Calculated properties

r2SCAN+D4 predicts that MgAg2SiS4 (I-42m) has a reciprocal of the direction-averaged inverse hole effective mass of 1.157 m_e.
TPSS predicts that Bi2LiK2Rb2Cs (R-3m) has a reciprocal of the direction-averaged inverse hole effective mass of 0.866 m_e and an energy of mixing ΔE_mix (reference states: Rb3K2LiBi2 and Cs3K2LiBi2, both in space group R-3m) of -2.554 meV atom⁻¹.
rev-vdW-DF2 gives a sheet of Bi2Sb4SeTe8 (Cm) (1 layer) a reciprocal of the direction-averaged inverse hole effective mass of 0.504 m_e.
BEEF-vdW predicts that SrH2S2 (P-3m1) has a reciprocal of the direction-averaged inverse hole effective mass of 1.045 m_e.
r2SCAN meta-GGA gives Cu2MgSiSe3Te (Cm) a reciprocal of the direction-averaged inverse hole effective mass of 0.415 m_e.
TASK predicts that Li2SiS3 (Cmc21) has a reciprocal of the direction-averaged inverse hole effective mass of 1.262 m_e.
r2SCAN meta-GGA predicts that a sheet of ScInTe3 (Cmc21) (1 layer) has a reciprocal of the direction-averaged inverse hole effective mass of 0.242 m_e.
EV93 gives Fr2NiCl6 (francium nickel chloride) (Fm-3m) (remark: doubtful) a reciprocal of the direction-averaged inverse hole effective mass of 3.932 m_e.
WC gives SrMg3SnN4 (strontium magnesium tin nitride) (Cm) (remark: doubtful) a reciprocal of the direction-averaged inverse hole effective mass of 1.113 m_e.
HSE06 hybrid DFT predicts that GaBeSiN3 (Cc) has a reciprocal of the direction-averaged inverse hole effective mass of 0.788 m_e.
r2SCAN meta-GGA predicts that Cd2Mg2STe3 (Cm) has a reciprocal of the direction-averaged inverse hole effective mass of 0.381 m_e.
N12 predicts that CdKSbCl6 (P312) (remark: doubtful) has a reciprocal of the direction-averaged inverse hole effective mass of 6.456 m_e.
DFT (PBEsol) predicts that K4InCl5 (potassium indium chloride) (I4/m) has a reciprocal of the direction-averaged inverse hole effective mass of 0.820 m_e.
LAK predicts that a two-dimensional (2D) nanosheet of SnSSe (P63mc) (layer number N = 1) has a reciprocal of the direction-averaged inverse hole effective mass of 0.414 m_e.
r2SCAN meta-GGA gives CsGeSbBr6 (P312) (remark: doubtful) a reciprocal of the direction-averaged inverse hole effective mass of 4.598 m_e.
GLLB-SC predicts that a two-dimensional (2D) nanosheet of Pb2STe has a reciprocal of the direction-averaged inverse hole effective mass of 0.349 m_e.
r2SCAN+D3(BJ) gives a two-dimensional (2D) nanosheet of Zr2Pt3Se10 (zirconium platinum selenide) (C2/m) (2-layer stack) a reciprocal of the direction-averaged inverse hole effective mass of 1.805 m_e.
r2SCAN meta-GGA predicts that Zn3Mg2S2Te3 (R3m) has a reciprocal of the direction-averaged inverse hole effective mass of 0.330 m_e.
DFT (PBEsol) gives CdZn2STe2 (I-4m2) a reciprocal of the direction-averaged inverse hole effective mass of 0.185 m_e, a G_VRH of 20.64 GPa, a Young's modulus (Voigt–Reuss–Hill average) of 54.84 GPa, a second-order elastic constant C11 of 87.62 GPa and a second-order elastic constant C12 of 28.31 GPa.
rVV10 predicts that a two-dimensional (2D) nanosheet of Ga2TeSe (C2/m) (3-layer stack) has a reciprocal of the direction-averaged inverse hole effective mass of 1.134 m_e.
rVV10 gives AsSeCl (P3m1) a reciprocal of the direction-averaged inverse hole effective mass of 0.742 m_e, a G_VRH of 18.64 GPa, a Young's modulus (Voigt–Reuss–Hill average) of 47.15 GPa, a second-order elastic constant C11 of 83.77 GPa, a second-order elastic constant C12 of 24.32 GPa and a second-order elastic constant C13 of 16.97 GPa.
WC gives Cd2Zn2Mg4TeSSe6 (Cm) a reciprocal of the direction-averaged inverse hole effective mass of 0.792 m_e.
WC gives Au4InTlK2I8 (P222) a reciprocal of the direction-averaged inverse hole effective mass of 2.904 m_e.
r2SCAN+D3(BJ) predicts that InGa3Te2S2 (Pm) (remark: doubtful) has a reciprocal of the direction-averaged inverse hole effective mass of 0.349 m_e.